Calculations on rhombohedral K₂PbO₆H₆ in R-3, No. 148 with r²SCAN yield a high-frequency edge of the phonon DOS of 3522 cm⁻¹, a zone-center wavenumber ν_LO of the highest longitudinal mode of 3521 cm⁻¹, a DOS-weighted average phonon frequency ω_av of 835 cm⁻¹, a Debye temperature from the mean lattice vibrational frequency of 1602 K, a maximum phonon gap width Δω_max of 2307 cm⁻¹ and a phonon zero-point energy E_ZP of 155.3 meV atom⁻¹.
Calculations on monoclinic MoSn₂Ba₃O₉ in C2/m, No. 12 with r2SCAN+U yield a high-frequency edge of the phonon DOS of 775 cm⁻¹, a DOS-weighted average phonon frequency ω_av of 294 cm⁻¹, a Debye temperature from the mean lattice vibrational frequency of 563 K, a maximum phonon gap width Δω_max of 66 cm⁻¹, a phonon zero-point energy E_ZP of 54.6 meV atom⁻¹ and a specific heat at constant volume at 298 K of 0.347 J g⁻¹ K⁻¹.